Computed values

Calculations on SiGe (C2/m) with SevenNet-l3i5 (machine-learned potential) yield an E_form of 0.00 eV per atom.

With revPBE, we obtain for a (11-20) slab of NiPdCo (P3m1) (d_slab = 5.2 Å) a net magnetic moment μ of 0.98 μB per atom.

With PBE, we obtain for Mn3Zn2LiO8 (R3m) (remark: doubtful: it includes the strain energy of another functional's geometry) an E_form of -1.76 eV per atom.

Calculations on a neutral Y vacancy in Cu3YTe3 (R-3) (28-atom supercell, referenced to the pure elements) with PET-OMat-S (machine-learned potential) yield a defect formation enthalpy ΔHf of 3.22 eV.

Calculations on a sheet of HfZrS4 (P2/m) (1 layer) with PET-OMat-S (machine-learned potential) (remark: doubtful: it includes the strain energy of another functional's geometry) yield an E_form of -1.57 eV per atom.

With r²SCAN+rVV10, we obtain for a (0001) slab of yttria (Y2O3) (R-3c) (d_slab = 5.1 Å) a valence band maximum below the vacuum level of 3.53 eV.

With PBE, we obtain for a (10-10) slab of AgCaP (P-62m) (d_slab = 12.2 Å) a valence band maximum below the vacuum level of 2.58 eV.

Calculations on a (11-20) slab of ordered Hf0.5Zr0.5N (P-6m2) (d_slab = 6.3 Å) with PBE yield a workfunction of 3.81 eV.

Calculations on W substituting for Hf in HfZr2N3 (P-6m2) (16.7% W) with optB88-vdW yield a density of states within about 0.4 eV of the Fermi energy of 0.279 states/eV per atom.

Calculations on ordered Mg0.25Cd0.5Zn0.25Te (I-4) with PET-OMat-S (machine-learned potential) yield an elastic modulus C44 of 20.49 GPa.

With PBEsol, we obtain for the (11-20) surface of Ru2RhCo2 (R3m) (7.8 Å film) a density of states within about 0.2 eV of the Fermi energy of 1.495 states/eV per atom, a spin polarization ratio near the Fermi energy of -4.31 % and a highest spin moment of any atom of 1.648 Bohr magnetons.

With LDA, we obtain for the (11-20) surface of BiPd (P63/mmc) (8.5 Å film) (remark: doubtful: it includes the strain energy of another functional's geometry) a specific surface energy of 0.94 J/m².

Calculations on a (11-20) slab of ordered Cd0.5Hg0.5S (R3m) (d_slab = 8.3 Å) with PBEsol yield a specific surface energy of 0.32 J/m².

Calculations on ordered Ba0.25Sr0.75 (Fm-3m) with PBEsol yield a density of states within about 0.4 eV of the Fermi energy of 1.371 states/eV per atom, a Hill-averaged shear modulus GH of 6.50 GPa, a Young's modulus (Voigt–Reuss–Hill average) of 16.45 GPa, a mixing energy relative to Ba and Sr in the Im-3m structure of 4.795 meV/atom and a polycrystalline Poisson's ratio ν (Hill average) of 0.267.

Calculations on a (001) slab of monoclinic hafnia (P2_1/c) (d_slab = 7.9 Å) with PBE yield a CBM depth below vacuum of 2.85 eV. In experiments on HfO2 (phase not stated), the electron affinity is 2.5 eV.

With PBE, we obtain for a (100) slab of Cu4AgCo2 (C2/m) (d_slab = 15.8 Å) a nearest-neighbor distance averaged over all atoms of 2.476 Å, a film thickness measured between the outermost atomic centers of 15.13 Å and a minimum interatomic distance of 2.266 Å.

With LDA, we obtain for a (110) film of cobalt disilicide (CoSi2) (thickness ~8 Å, Cu replacing the outermost Si atoms) a net magnetic moment μ of 0.00 μB per atom.

Calculations on a (010) slab of ordered Hf0.5Zr0.5C (Pmmn) (d_slab = 7.0 Å) with PBEsol yield a nearest-neighbor distance averaged over all atoms of 2.268 Å, a film thickness measured between the outermost atomic centers of 4.611 Å and a minimum interatomic distance of 2.219 Å.

Calculations on a (110) slab of L10 NiPd (P4/mmm) (d_slab = 9.4 Å) with r2SCAN (remark: doubtful: it includes the strain energy of another functional's geometry) yield a specific surface energy of 1.92 J/m².

Calculations on Rb4HCl3 (P4/mmm) with PBE+D3(BJ) yield a calculated minimum direct band gap of 3.647 eV.

Calculations on neutral Fe on the Ni site in NiFeB2 (C2/m) (24-atom supercell, referenced to the pure elements) with PBEsol yield a defect formation enthalpy ΔHf of -0.41 eV.

With r2SCAN, we obtain for L12 Zn3Ti a density of states within about 0.4 eV of the Fermi energy of 0.665 states/eV per atom.

With PBE, we obtain for a (11-20) slab of CuCo (R-3m) (d_slab = 8.6 Å) a workfunction of 3.90 eV.

With PBEsol, we obtain for neutral H in an interstitial position in NbVCN (P3m1) ((0001)-oriented, in-plane biaxial strain of -1.5%, supercell size 36 atoms) a maximum atomic displacement in the host lattice of 0.048 Å.